DFT-r2SCAN gives recoil-free γ-ray resonance absorption by iridium-193 in VCrRhIr (No. 47) an Ir quadrupole splitting of 1.61 mm/s, a main component Vzz of the EFG tensor at Ir of 10.4 ×10²¹ V/m² and an EFG asymmetry parameter η at the Ir site of 0.15. DFT-r2SCAN predicts that recoil-free γ-ray resonance absorption by gold-197 in Zr8Pd3Au (No. 123) has an Au quadrupole splitting of -2.27 mm/s, a main component Vzz of the EFG tensor at Au of -21.4 ×10²¹ V/m² and an EFG asymmetry parameter η at the Au site of 0.00.